- Sn7Ge (space group Cm), at 6 GPa: HSE06 hybrid DFT density of electronic states g(E) within roughly 0.2 eV on either side of the Fermi level 0.021 states/eV per atom
- triclinic Zr₂TaNb₅O₁₂ (space group #1): r2SCAN meta-GGA E_form -2.88 eV/atom
- rhombohedral HgCN₂ (space group #166): GGA-PBEsol (remark: doubtful) hole effective mass m_h* harmonically averaged over directions 0.649 m_e
- HfSc2Ru3 (space group P4/mmm): MACE-MPA-0 (machine-learned potential) Hill-averaged shear modulus G_H 72.99 GPa, VRH Young's modulus 189.1 GPa, second-order elastic constant C11 329.7 GPa, second-order elastic constant C12 75.52 GPa, second-order elastic constant C13 68.09 GPa, second-order elastic constant C33 306.0 GPa
- beta-Si₃N₄, uniaxially strained by -1.5% along [112̄0]: GGA-PBEsol ε(0) 8.3; vs expt.: unstrained Si3N4 (β, P63/m): static permittivity 7.9 (ceramic, 298 K)
- orthorhombic CuInSTe (space group #24): HSE06 hybrid DFT calculated direct gap E_g,dir 0.795 eV
- orthorhombic ordered Sn₀.₁Ge₀.₃Si₀.₆ (space group #44), +1.5% biaxial strain parallel to (100): GFN1-xTB (tight binding) V/N 23.9 Å³ per atom
- cubic Cs₂LiAlCl₆ (space group #225): DFT-LDA conduction-band effective mass 0.48 m_e
- tetragonal Sc₃OsRuAu (space group #139): HSE06 hybrid DFT V/N 17.2 Å³ per atom
- monoclinic AgCdScSe₃ (space group #8): r2SCAN meta-GGA V/N 28.1 Å³ per atom
- trigonal Al₂B (space group #164): PET-OMat-S (machine-learned potential) V/N 12.8 Å³ per atom
- rhombohedral Zr₂GaC (space group #166): GGA-PBEsol E_form -0.80 eV/atom
- monoclinic HfPtSe₂Te₂ (space group #6): r²SCAN+D3(BJ) V/N 26.0 Å³ per atom
- wurtzite SiGe (space group P63mc): PET-MAD-S 1.6 (machine-learned potential) maximum phonon frequency at Γ (simulation cell) 412.5 cm⁻¹, alloy formation energy referenced to the P63/mmc phases of silicon and germanium 9.037 meV atom⁻¹
- trigonal ZrSi₂O₆ (space group #162), in the ZrGe₂O₆ lattice: HSE06 hybrid DFT calculated direct gap E_g,dir 5.063 eV
- Sn4SiGe3 (space group R3m): PET-OMat-S (machine-learned potential) V/N 29.6 Å³ per atom
- rhombohedral AuAgCl₆ (space group #148): GGA-PBEsol Hill-averaged shear modulus G_H 8.87 GPa, VRH Young's modulus 22.77 GPa, second-order elastic constant C11 24.38 GPa, second-order elastic constant C12 6.55 GPa, second-order elastic constant C13 19.83 GPa
- SrCaBr2 (space group R-3m), +1.5% uniaxial strain along [1-100]: PET-OMat-S (machine-learned potential) lowest optical phonon frequency at Γ (imaginary shown as negative) 31.46 cm⁻¹
- trigonal TlCdBiCl₆ (space group #149): MACE-MPA-0 (machine-learned potential) V/N 34.4 Å³ per atom
- orthorhombic Sc₂Ru₂Al (space group #71): r2SCAN meta-GGA (remark: without LO-TO splitting) highest optical phonon frequency at Γ 365 cm⁻¹
- CsPbIrH6 (space group P3m1): optB88-vdW hole effective mass m_h* harmonically averaged over directions 3.595 m_e
- KZn2Cd2As3 (space group R-3m): HSE06 hybrid DFT (remark: doubtful: it includes the strain energy of another functional's geometry) E_form -0.31 eV/atom
- tetragonal MnRh₂Al₃ (space group #123), +1.5% biaxial strain parallel to (001): HISS density of electronic states g(E) within roughly 0.2 eV on either side of the Fermi level 0.206 states/eV per atom, spin polarization ratio near the Fermi energy -32.94 %, largest atomic spin magnetic moment 3.910 μ_B, energy difference ΔE with respect to the unstrained lattice 4.194 meV atom⁻¹, ⟨σ_∥⟩ (tension positive) 3.458 GPa
- tetragonal BaCu₂O₄ (space group #88): HSE06 hybrid DFT calculated direct gap E_g,dir 2.264 eV